Simulation summary

* SiH adlayer on the Si-terminated ZrSi2(021) surface (c < a < b), lateral cell area: 0.92 nm²: rev-vdW-DF2 work function at a coverage of 10.9 per nm² 4.37 eV, layer-averaged Bader charge of the adsorbates at a surface density of 10.9 nm⁻² -0.11 e
* Nb (Im-3m), free-standing 0.63 nm diameter [110] nanowire, 8 atoms per repeat: PBEsol on rescaled r²SCAN geometries (remark: this method missed its lab check on elements' work functions) workfunction ϕ 3.72 eV
* an adlayer of atomic Si on Co/Si-terminated CoSi(100), 1.17 nm² cell: rev-vdW-DF2 (remark: lies above a mixture of thinner and denser layers in rev-vdW-DF2) work function at a coverage of 5.1 per nm² 4.78 eV, layer-averaged Bader charge of the adsorbates at a surface density of 5.1 nm⁻² 0.12 e, work function at a coverage of 7.7 per nm² 4.73 eV, layer-averaged Bader charge of the adsorbates at a surface density of 7.7 nm⁻² 0.11 e, work function at a coverage of 10.2 per nm² 4.56 eV, layer-averaged Bader charge of the adsorbates at a surface density of 10.2 nm⁻² 0.10 e
* bare Cu(111), full inhibitor layer of pinacolborane (bound by HBpin → BC6H12O2* + ½ H2), 1.48 nm² cell, 2.7 molecules per nm²: r²SCAN+rVV10 electronic work function (eWF) 2.94 eV
* ScAl3 (Pm-3m, No. 221), isolated [100] nanowire with a diameter of 0.46 nm, made, 4 atoms/cell, cell formula Al3Sc: RPBE on rescaled r²SCAN geometries (remark: this method missed its lab check on elements' work functions) workfunction ϕ 3.58 eV
* an adlayer of Al(CH3) on Al/Ni-terminated NiAl(110), 0.94 nm² cell: rev-vdW-DF2 work function at a coverage of 4.3 per nm² 4.22 eV, layer-averaged Bader charge of the adsorbates at a surface density of 4.3 nm⁻² 0.87 e, work function at a coverage of 5.3 per nm² 4.17 eV, layer-averaged Bader charge of the adsorbates at a surface density of 5.3 nm⁻² 0.88 e, work function at a coverage of 6.4 per nm² 4.16 eV, layer-averaged Bader charge of the adsorbates at a surface density of 6.4 nm⁻² 0.89 e
* surface-bound CH3C on the mixed Al/Ir-terminated (110) plane of IrAl, lateral cell area: 1.02 nm²: rev-vdW-DF2 (remark: at best metastable in rev-vdW-DF2; a forced packing, past saturation; lies above a mixture of thinner and denser layers in rev-vdW-DF2) work function at a coverage of 10.8 per nm² 3.41 eV, layer-averaged Bader charge of the adsorbates at a surface density of 10.8 nm⁻² -0.84 e
* pseudomorphically strained Os thin film on an adsorbate-free W-terminated WC(0001) substrate, 2 ML thick: r²SCAN+rVV10 electronic work function (EWF) 5.02 eV, shortest distance between the first layer and substrate W atoms 2.76 Å, Bader atomic charge averaged over the first layer -0.23 e, surface-layer spin moment per atom, magnitude, from Hirshfeld analysis 0.00 Bohr magnetons, E_d − E_F of the surface layer -1.53 eV